First-principles data

r²SCAN+rVV10 gives a sheet of triclinic MoTe4Br [P-1, no. 2] (1 layer) a mean electron mass of 0.47 m_e.